Computed values

Formula & Symmetry & System & Method & Remark & Result \\
\hline
α-cristobalite SiO2(101) surface with 4.9 single silanol groups per nm² & - & band of the bend of OH bonded to Si (the higher in wavenumber of 2 such; one mode per cell) at the reacting site before the step O-Hf(C5H5)2Cl* + H2O → O-Hf(C5H5)2(OH)* + HCl (earlier: HfCp2Cl2 binds at O-H and loses Cl as HCl), A_cell = 1.6 nm² & r2SCAN+rVV10 & such values missed their lab check in r2SCAN+rVV10 & harmonic wavenumber 1023 cm-1; harmonic wavenumber with D in place of H 781 cm-1 \\
hydroxylated α-Al2O3(0001) with a bridging OH density of 15.3 nm⁻² & - & band of the symmetric Ru-C stretch of CH bonded to two C and Ru (one mode per cell) at the reacting site after the step O-H* + RuCp2 → O-Ru(C5H5)* + CpH, A_cell = 1.4 nm² & rev-vdW-DF2 & such values missed their lab check in r2SCAN+rVV10; the product may have lower forms; less sure, as it couples to atoms that were held & harmonic wavenumber 422 cm-1 \\
amorphous InGaZnO4 with a surface OH density of 6.9 nm⁻² & - & band of the rock of CH3 bonded to N (the 2nd highest in wavenumber of 4 such; one mode per cell) at the reacting site before the step O-H* + O-SiMe2(NMe2)* → (O)2SiMe2* + HNMe2 (earlier: SiMe2(NMe2)2 binds at O-H and loses NMe2 as HNMe2), A_cell = 1.2 nm² & rev-vdW-DF2 & such values missed their lab check in r2SCAN+rVV10; one small patch, and a learned potential made the glass & harmonic wavenumber 1145 cm-1 \\
4H-SiC & P63mc & Mg on Si's site next to interstitial O, 4H polytype, charge -1, Cs symmetry, local vibrational mode: the 2nd highest of 2, mostly of atoms other than the defect's O & DFT (r2SCAN) & - & harmonic wavenumber 1014 cm-1; harmonic wavenumber (¹³C in place of ¹²C at a C 1.36 Å from the defect's O) 984 cm-1 \\
bare (0001)-oriented Ru & - & band of the antisymmetric W-F stretch of F bonded to Ru and W (one mode per cell) at the reacting site before the step WF4* → WF3* + F* (earlier: WF6 dissociates at its bond to F, then the fragment gives F to the face), A_cell = 1.0 nm² & rev-vdW-DF2 & such values missed their lab check in r2SCAN+rVV10 & harmonic wavenumber 495 cm-1 \\
β-Si3N4(0001) with 6.0 NH2 and 6.0 NH per nm² & - & band of the scissor of NH2 bonded to Hf and Si (mixed with the scissor of NH2 bonded to Hf; 3 modes per cell) at the reacting site before the step N-HfCl(NH2)2* + NH3 → N-Hf(NH2)3* + HCl (earlier: HfCl4 binds at N-H and loses Cl as HCl, then NH3 replaces the grafted group's Cl with NH2, releasing HCl (twice)), 1.5 nm² cell & rev-vdW-DF2 & such values missed their lab check in r2SCAN+rVV10 & harmonic wavenumber (intensity-weighted mean) 1527 cm-1 \\
zinc-blende Si0.5Ge0.5 & - & P_Ge-F_i pair, an ordered alloy, charge 0, C3v symmetry, local vibrational mode: the 4th highest of 5, 2-fold degenerate, in a phonon gap & DFT (r2SCAN) & its lab check passed, but had no case like this & harmonic wavenumber 269 cm-1 \\
hydroxylated monoclinic HfO2(-111) with terminal and bridging OH densities of 2.3 and 2.3 nm⁻² respectively & - & band of the symmetric Si-Cl stretch of Cl bonded to Si (mixed with the Hf-O stretch of O bonded to Hf and Si; Si-Si stretch of Si bonded to three Cl and Si; the higher in wavenumber of 2 such; one mode per cell) at the reacting site after the step O-H* + Si2Cl6 → O-Si(SiCl3)Cl2* + HCl (SiCl3 = trichlorosilyl), A_cell = 1.3 nm² & DFT (PBEsol) & such values missed their lab check in r2SCAN+rVV10; the product may have lower forms & harmonic wavenumber 514 cm-1 \\